{"formula": "diamond cubic Si", "sg": "Fd-3m", "case": "Ge on Si's site next to Sn on Si's site, charge 0, atom: Ge with 3 Si at 2.38 Å and 1 Sn at 2.57 Å, part of the defect", "xc": "r²SCAN ΔSCF", "remark": "such values missed their lab check; one k-point can split like atoms by about 0.3 eV", "initial-state part of the Ge 2p shift (relative to Ge on Si's site at charge 0) [eV]": -0.07}
{"formula": "Ge-I", "case": "oxygen-phosphorus pair (O(i)–P(Ge)), at the measured lattice, charge +1, atom: Ge with 1 O at 1.84 Å and 3 Ge at 2.42 to 2.43 Å, 1.8 Å from the defect", "xc": "r²SCAN ΔSCF", "remark": "such values missed their lab check; one k-point can split like atoms by about 0.3 eV", "initial-state part of the Ge 2p shift (relative to the perfect crystal) [eV]": 0.52, "final-state (screening) part of the Ge 2p shift (relative to the perfect crystal) [eV]": 0.24}